Simulation summary

| Compound | Symmetry | Method | Elastic constant C33 [GPa] | Elastic constant C44 [GPa] | Poisson's ratio (Hill average) | Longitudinal speed of sound in a polycrystal [km/s] | Transverse speed of sound in a polycrystal [km/s] | Elastic Debye temperature [K] |
|---|---|---|---|---|---|---|---|---|
| MgCd4O5 | I-4 | PBEsol | 121.9 | 35.18 | 0.409 | 4.724 | 1.850 | 252.3 |